A Zn atom (neighbours O at 1.94, 2.04 and 2.10 Å; H at 1.66 Å; nearest metal Ga at 3.00 Å; 1.59 Å from the defect) at an O vacancy holding one H (charge -1; as H on metal; the missing O was bonded to 2 In and 2 Zn; nearest metals Zn at 1.6 Å, Zn at 2.2 Å, In at 2.3 Å, In at 2.6 Å and Zn at 3.1 Å) in InGaZnO4 (amorphous) was studied in HSE06 on r²SCAN geometries (remark: such values missed their lab check; a learned potential made the glass; it may ionize in a larger cell; metals trap two of the electrons, and in HSE06 such forms are almost never as stable as charge +1; includes a lasting rearrangement of the glass), where its zinc-67 quadrupolar coupling C_Q equals -17.5 MHz and its electric-field-gradient (EFG) asymmetry η equals 0.39.